Simulation summary

Calculations on Zn substituted for Ti at the (113) twin boundary in TiSi2 (C54 structure) (areal solute density 1.4 atoms/nm², lattice parameters ordered a < b < c) with LAK + Landauer transport (remark: the same calculation in r2SCAN missed its lab check on pure metals' clean boundaries; may not be converged) yield an additional specific resistance due to the solute of 0.21 fΩ m², a specific resistance (resistance × area) of 1.87 fΩ m², a R̄ of 53.0 % and a Landauer conductance divided by cross-sectional area of 0.2839 ×10¹⁵ S/m². Calculations on the Zr–O scission reaction between HF and a water-solvated zirconium silicate cluster (Zr(OSiH3)2(OH)-OSiH3) (pathway with the entering group first bound to the metal, at 1 M etchant with 3 more explicit waters) with ωB97M-V/SMD//B3LYP-D4 (remark: this method missed its lab check; the metal has fewer neighbors than in many solids, so may react far more easily than its film; the metal may hold too few waters; ωB97M-V's barriers on metals are below measured ones; forms with a further bridge, which can be much lower, were left out) yield a Gibbs free energy barrier at 25 °C (largest rise from the reactants or any preceding minimum) of 56.5 kJ mol⁻¹ and a lg(k/s⁻¹) per bond from Eyring theory at 25 °C and c(etchant) = 1 mol/L of 2.9. With binary-encounter-Bethe (BEB) theory on G0W0 levels//ωB97X-D3(BJ), we obtain for gaseous SiF2(NCO) (name: difluoro(isocyanato)silicon) (remark: not checked against measurements) an electron energy E_max at peak ionization cross section of 98 eV. With transition-state theory on r2SCAN+rVV10, we obtain for the reaction O-Si(OEt)3* + NH2 → O-Si(OEt)2(OCHMe)* + NH3 (hydrogen abstraction by a radical; following O-H* + Si(OEt)4 → O-Si(OEt)3* + EtOH; the grafted Si is bonded to one O of the surface) on (101) face of α-cristobalite (SiO2) bearing 4.9 single silanols (≡Si–OH) per square nanometre (cell area 1.63 nm²) (remark: not checked against measurements; depends by tenths of an eV on whether the radical is hydrogen-bonded; depends on whether the radical takes a hydrogen bond) a log10 of the gas-surface reaction rate per available site (s⁻¹) at a reactant partial pressure of 1 Torr and 100 °C of 3.1, a log10 of the gas-surface reaction rate per available site (s⁻¹) at a reactant partial pressure of 1 Torr and 200 °C of 3.1, a log10 of the gas-surface reaction rate per available site (s⁻¹) at a reactant partial pressure of 1 Torr and 300 °C of 3.1, a log10 of the gas-surface reaction rate per available site (s⁻¹) at a reactant partial pressure of 1 Torr and 400 °C of 3.2 and a log10 of the rate constant (s⁻¹) for reaction from the adsorbed state at 100 °C of 9.6. With r2SCAN with HSE06 band edges, we obtain for a Si interstitial defect in luzonite Ga0.75Al0.25As (P-43m, cubic) (chemically ordered alloy) (remark: a charge may not be stable; a lower state may be missing) an ε(0/2−) − E_v of 1.57 eV and an E_c − ε(0/2−) of 0.10 eV. With HISS, we obtain for Si on C's site next to interstitial F in 4H-SiC (P63mc) (on the hexagonal site of C, net spin 0 μB at charge +1 and 1 μB at charge 0, in a metastable form at charge +1) (remark: one charge is never the lowest (negative U); one vibration describes it poorly; from an extrapolated curve; such barriers missed their lab check, and real ones can be far lower) a classical electron-capture energy barrier from the crossing of the configuration-coordinate curves, initial charge +1 of 0.00 eV, a Marcus electron-capture barrier, q = +1 of 0.01 eV and an activation barrier for capture of a hole at charge 0, Marcus model of 0.07 eV. Calculations on a C atom (bonded to 3 H and N; one of 4 alike) of intact adsorbed SiMe2(NMe2)2 on C-type (bixbyite) In2O3(111) without adsorbates (adsorbate coverage of 0.56 per nm²) with r2SCAN ΔSCF on r2SCAN+rVV10 geometries (remark: its lab check passed, but had no case like this) yield a BE(C 1s) relative to E_vac of the surface prior to adsorption (single-line experimental calibration) of 291.54 eV. With GGA-PBEsol, we obtain for HfN (hafnium(III) nitride) (Fm-3m, cubic) (under uniaxial tension along [110], all other stress components relaxed) (remark: past the first instability in r2SCAN) a true stress at 35% tensile strain of 50.5 GPa, a true stress at 37.5% tensile strain of 50.3 GPa, a true stress at 40% tensile strain of 49.8 GPa and a true stress at 42.5% tensile strain of 48.9 GPa.